Calculated properties

formula; space group; functional; result
Cu2H3Rb; Cmcm; r²SCAN; "Bader partial charge averaged over Rb sites 0.80 e; Bader partial charge averaged over Cu sites 0.22 e; Bader partial charge averaged over H sites -0.41 e"
La5STe4; I4/mmm; r2SCAN+rVV10; "N_5d(E_F) of La in states/(eV·La atom) 0.82; N_4f(E_F) of La in states/(eV·La atom) 0.19; N_5s(E_F) of Te in states/(eV·Te atom) 0.004; N_5p(E_F) of Te in states/(eV·Te atom) 0.072; N_3p(E_F) of S in states/(eV·S atom) 0.042"
NNbSnTi; P-6m2; r²SCAN; "Bader partial charge averaged over Ti sites 1.48 e; Bader partial charge averaged over Nb sites 1.12 e; Bader partial charge averaged over Sn sites -0.76 e; Bader partial charge averaged over N sites -1.84 e"
FeO6SbSr2; Fm-3m; HSE06; calculated band gap E_g 3.46 eV
Ti2CrGa; P4/mmm; r²SCAN; "Cr quadrupolar coupling magnitude 17.1 MHz; highest pure quadrupole resonance frequency of chromium 8.57 MHz; electric field gradient V_zz at Ga -3.56 ×10²¹ V/m²; asymmetry parameter of the electric field gradient at Ga 0.00; Ga quadrupolar coupling magnitude 14.7 MHz; highest pure quadrupole resonance frequency of gallium 7.36 MHz"
Hf2Na2Se6Zn; C2/m; r2SCAN+rVV10 shifted to the HSE06 gap; "n(589 nm, E ⊥ ab) 2.65; n_b(589 nm) 3.30; a-axis refractive index at 589 nm 3.40"
Ba8GeIn2; C2/m; r²SCAN; "Ba 5p electron count per atom (filled states) 6.0; band center ε_5p − E_F of occupied Ba states -14.53 eV; In 5s electron count per atom (filled states) 1.7; band center ε_5s − E_F of occupied In states -4.86 eV; In 5p electron count per atom (filled states) 3.7; band center ε_5p − E_F of occupied In states -0.79 eV"
C15H30O4; P1; HSE06; calculated band gap E_g 6.89 eV